We ran rev-vdW-DF2 on the reaction IrO(MeCp)* → IrO* + (MeCp)* on Ir(211) and found that its stretched Ir-C bond length in the TS geometry (bond breaking) is 2.41 Å, its magnitude of the imaginary frequency at the transition state in the rigid-slab approximation is 88 cm-1, its net Bader charge on the adsorbate in the activated complex is -0.78 e and its ZPE correction to the forward barrier is -0.12 eV. When the reaction Ir(cyclo[CCHCHCHCH])(CO)2* → Ir(CO)2* + cyclo[CCHCHCHCH]* on Si-terminated IrSi(011) (axes b < a < c) is calculated with rev-vdW-DF2, the stretched Ir-C bond length in the TS geometry (bond breaking) is 3.21 Å, the magnitude of the imaginary frequency at the transition state in the rigid-slab approximation is 80 cm-1, the net Bader charge on the adsorbate in the activated complex is -1.14 e and the ZPE correction to the forward barrier is -0.01 eV.